Computed values

K3ClBr2 (P-3m1), under 0.5 GPa | r²SCAN+D4 | static dielectric constant: 4.5
NaBeAs (P-6m2) | DFT (PBEsol) (remark: doubtful) | static dielectric constant: 11.9
LaCO3F (P-62m) | r²SCAN+D3(BJ)-ATM | static dielectric constant: 12.7
CaIn2PbBr6 (R3), -3% axial strain in the [0001] direction | r2SCAN meta-GGA | static dielectric constant: 18.5
scheelite-type barium tungsten oxide, +3% biaxial strain parallel to (001), zero out-of-plane strain | DFT (PBEsol) | static dielectric constant: 10.8; vs measured: unstrained BaWO4 (I41/a): static permittivity = 8.2 (ceramic, microwave frequency, sintered)
NaLiNb2S4 (P-3m1) | DFT-LDA | static dielectric constant: 13.4
cubic barium zirconium oxide | DFT-LDA | static dielectric constant: 69.7; vs measured: static permittivity = 43 (cubic perovskite)
Sr5TeS3Se (Cm) | DFT (PBEsol) | static dielectric constant: 12.2
wurtzite BeO (P63mc), +2% uniaxial strain along [1-100], other dimensions held | r2SCAN meta-GGA | static dielectric constant: 7.2; vs measured: unstrained BeO (P63mc): static permittivity = 6.5 (298 K)
Na2TaBiO6 (R3), under 2 GPa | r2SCAN meta-GGA (remark: doubtful: the cell may not be fully relaxed) | static dielectric constant: 50.9
MgHgS2 (P-4m2) | DFT (PBEsol) (remark: doubtful) | static dielectric constant: 12.0
hexagonal yttrium(III) oxide (P-3m1), strained +1.8% in shear between [0001] and [11-20] | r2SCAN meta-GGA | static dielectric constant: 18.8; vs measured: unstrained Y2O3 (cubic, Ia-3): static permittivity = 15